Computed values

Compound; Space group; Method; Lowest Γ-point phonon frequency excluding acoustic modes (imaginary reported as negative) [1/cm]
tetragonal Mn2ZnGa; No. 123; PET-OMat-S (machine-learned potential); 151.1
orthorhombic Li3ReO4; No. 44; DFT (PBEsol); -80.57
tetragonal Ag5Cu2; No. 139; EAM (force field); 54.15
MnZn3Pt12; Im-3m; DFT (PBEsol); 53.15